Simulation summary

- VRh2Zn (Pmmm): DFT-r2SCAN absolute value of eQV_zz/h at the zinc nucleus 1.80 MHz, position of the highest-frequency peak in the zinc NQR spectrum 0.522 MHz
- Sr3Ga3SbSi2O14 (P321): DFT-r2SCAN absolute value of eQV_zz/h at the gallium nucleus 27.2 MHz, position of the highest-frequency peak in the gallium NQR spectrum 13.6 MHz, electric field gradient (EFG) V_zz at antimony nuclei -3.71 ×10²¹ V/m², η_Q(Sb) 0.00, absolute value of eQV_zz/h at the antimony nucleus 48.8 MHz, position of the highest-frequency peak in the antimony NQR spectrum 14.6 MHz
- CaZnSn (P6₃mc): DFT-r2SCAN absolute value of eQV_zz/h at the zinc nucleus 9.01 MHz, position of the highest-frequency peak in the zinc NQR spectrum 2.70 MHz, electric field gradient (EFG) V_zz at tin nuclei 3.75 ×10²¹ V/m², η_Q(Sn) 0.00
- ErTiGe (P4/nmm): DFT-r2SCAN absolute value of eQV_zz/h at the germanium nucleus 6.37 MHz, position of the highest-frequency peak in the germanium NQR spectrum 1.06 MHz
- MnAlW2O8 (P-1): r2SCAN+U absolute value of eQV_zz/h at the aluminum nucleus 7.30 MHz, position of the highest-frequency peak in the aluminum NQR spectrum 2.00 MHz
- Ba₂Sr₂Mg₃ (R3̄m): DFT-r2SCAN absolute value of eQV_zz/h at the strontium nucleus 23.4 MHz, position of the highest-frequency peak in the strontium NQR spectrum 3.90 MHz
- SrCuAu₄Sn₂ (R3̄m): DFT-r2SCAN absolute value of eQV_zz/h at the copper nucleus 7.40 MHz, position of the highest-frequency peak in the copper NQR spectrum 3.70 MHz, electric field gradient (EFG) V_zz at tin nuclei 3.73 ×10²¹ V/m², η_Q(Sn) 0.00
- NiCrTe₃ (R3̄): DFT-r2SCAN absolute value of eQV_zz/h at the chromium nucleus 2.48 MHz, position of the highest-frequency peak in the chromium NQR spectrum 1.24 MHz, electric field gradient (EFG) V_zz at tellurium nuclei -21.1 ×10²¹ V/m², η_Q(Te) 0.18
- Pd₅ZnIn₂ (Pbam): DFT-r2SCAN absolute value of eQV_zz/h at the indium nucleus 40.6 MHz, position of the highest-frequency peak in the indium NQR spectrum 6.75 MHz
- ordered NbGe₀.₅Si₀.₅Sb (P4̄m2): DFT-r2SCAN absolute value of eQV_zz/h at the antimony nucleus 86.6 MHz, position of the highest-frequency peak in the antimony NQR spectrum 26.0 MHz
- Rh₂GeSb (Pmc2₁): DFT-r2SCAN absolute value of eQV_zz/h at the antimony nucleus 141 MHz, position of the highest-frequency peak in the antimony NQR spectrum 38.8 MHz
- Y₄Ni₂InSn₄ (C2/m): DFT-r2SCAN absolute value of eQV_zz/h at the indium nucleus 156 MHz, position of the highest-frequency peak in the indium NQR spectrum 25.7 MHz